Compound & Space group & Case & Theory & Result \\
\hline
GaAl7O12 & R-3 & neutral O vacancy & hybrid DFT (HSE06) & change in total cell magnetization due to one vacancy 0.00 Bohr magnetons \\
InSi6Te8 & R-3 & - & r2SCAN+rVV10 & enthalpy of formation 0.10 eV per atom \\
CdBr$_2$ (cadmium bromide) & P6$_3$mc, hexagonal & - & HSE06+D3 & total magnetic moment per atom 0.00 Bohr magnetons per atom \\
Bi$_2$In$_2$Se$_5$ & P-3m1, trigonal & - & r2SCAN+rVV10 & compression modulus 40 GPa \\
HfTaB$_3$ & Cmcm, orthorhombic & - & DFT (r2SCAN) & enthalpy of formation -0.98 eV per atom \\
Be$_{16}$Si$_{16}$BiAs$_{31}$ & C2, monoclinic & - & HSEsol & calculated E$_g$ (with SOC) 1.27 eV; D$_{calc}$ 4.33 g/cm^3; decomposition energy (negative if stable) 16 meV atom⁻¹ \\
Ta$_2$ZnGa$_2$Al$_3$(110) surface & P-4m2, tetragonal & - & DFT (r2SCAN) & surface energy σ 1.81 J/m² \\
Mg$_8$Hg$_7$GeO$_{16}$ & C2/m, monoclinic & - & B3LYP & enthalpy of formation -1.60 eV per atom \\